Compound, Space group, System, Functional, Calculated band gap [eV], measured
α-diiron trioxide, -, "AFM, alternating (101̄0) planes", WC, 0.00, "Fe2O3 (hematite, R-3c): band gap 2.2 eV (direct)"
FeB-type hafnium monosilicide, -, (001) in-plane biaxial strain of +0.5%, AM05, 0.00, -
InAlSb2, P3m1, -, GW (G0W0 from PBE), 1.06, -
BaCu₃Ga₄, P4/mmm, (001) in-plane biaxial strain of +0.5%, WC, 0.00, -